At the r2SCAN level, orthorhombic Pd$_{2}$Mg$_{5}$Ca (Immm, No. 71) shows an ε$_{2}$^inter(3 eV) of 4.0 and an ε$_{2}$^inter(5 eV) of 2.3. At the r2SCAN level, monoclinic CuSeO$_{3}$ (P2$_{1}$/c, No. 14) shows a bulk-to-shear modulus ratio of 1.75, a P-wave velocity V$_{P}$ of 4.16 km s⁻¹, a transverse speed of sound of 2.37 km s⁻¹, a mean sound velocity v$_{m}$ of 2.64 km s⁻¹, a Debye characteristic temperature of 329 K and a lower limit of lattice thermal conductivity of 0.87 W/(m K). At the r2SCAN level, cubic ZnRh$_{2}$Ti (Fm$\bar{3}$m, No. 225) shows a free-carrier plasma energy without interband screening of 2.45 eV, a lowest plasmon frequency of 12.91 eV, a solar absorptance at zero transmittance of 44 %, a daylight transmittance of a 10 nm film of 28 % and a mean interband ε″ (800–2500 nm) of 45. According to r2SCAN, Cr5B3 (I4/mcm) has a rigidity modulus of 216 GPa, a Young's modulus (Y) of 526 GPa, a Poisson's ratio of 0.22, a D$_{calc}$ of 6.73 g/cm3, a bulk modulus (K) of 311 GPa and a universal anisotropy index A^U of 0.03. At the r2SCAN shifted to the HSE06 gap level, AgVOF4 (P21/c) shows an E$_{onset}$ (direct absorption, α = 1/μm) of 3.32 eV, a calculated absorption onset energy minus bandgap of 0.02 eV, an E$_{onset}$ (direct absorption, α = 10/μm) of 3.48 eV, a direct optical absorption coefficient α at λ = 589 nm of 0.00 per μm and a photovoltaic efficiency limit of a 0.5 μm film from direct optical transitions of 2.2 %. At the r2SCAN level, lithium sodalite (Al$_{3}$Li$_{4}$Si$_{3}$O$_{12}$Cl) shows a rigidity modulus of 36.5 GPa, a Young's modulus (Y) of 90.6 GPa, a Poisson's ratio of 0.24, a D$_{calc}$ of 2.33 g/cm3, a bulk modulus (K) of 58.5 GPa and a universal anisotropy index A^U of 0.42. At the r2SCAN+rVV10 level, triclinic C$_{9}$H$_{15}$NO$_{2}$ (P1, No. 1) shows a shortest H–N bond length of 1.03 angstrom, a shortest C–H bond length of 1.09 angstrom and a shortest C–O bond length of 1.22 angstrom. At the r2SCAN+rVV10 level, CsLiCeCl6 (P-31c) shows an effective hole mass parallel to the ab plane of 15 m₀ and an effective hole mass along the crystallographic c axis of 18 m₀.